formula, symmetry, system, theory, remark, γ_surf [J m-2]
Cs2NaBiCl6, Fm-3m, (100) surface, r2SCAN+rVV10, -, 0.31
YRuSi2, Cmcm, (061) surface, r²SCAN, -, 1.46
Ag2Nb7O19, C2, (001) surface, r²SCAN, may be polar, 0.87
scandium nickel boride Sc₃Ni₅B₂, "P4/mbm, #127", (211) surface, r²SCAN, -, 1.85
CuLiSi₂B₁₂(100) surface, "C2/m, #12", -, r²SCAN, -, 2.24
neodymium copper oxide NdCu₂O₄, "C2/c, #15", (211̄) surface, r²SCAN, may be polar, 1.21
barium tin oxide Ba₅Sn₃O, "I4/mcm, #140", (101) surface, r2SCAN+rVV10, -, 0.61
Cu₂AuZn₃ intermetallic, "Immm, #71", (121) surface, r²SCAN, -, 1.21
thorium rhenium carbide Th₃ReC₄, "Pmmm, #47", (001) surface, r2SCAN+rVV10, -, 1.42
lithium tin telluride LiSn₂Te₃, "P4/mmm, #123", (111) surface, r²SCAN, perhaps lowered by a distortion, 0.20
Rb₂Co₃Ga₁₃ intermetallic, "Pmma, #51", "(001) surface, NSP calculation", r²SCAN, -, 0.32
Ca₂₃HgSb₈B₈O₂₄(101̄1) surface, "P6̄m2, #187", -, r²SCAN, -, 0.94
yttrium rhodium oxide YRhO₃, "Pnma, #62", (101) surface, r²SCAN, may be polar, 2.11
aluminum vanadium oxide Al₄V₇O₁₆, "R3̄m, #166", (0001) surface, r²SCAN, -, 1.19
cesium bismuth oxide Cs₃BiO, "Cm, #8", (101̄) surface, r2SCAN+rVV10, may be polar, 0.30
Zr₆SiBr₁₂(112̄0) surface, "R3̄, #148", -, r2SCAN+rVV10, -, 0.29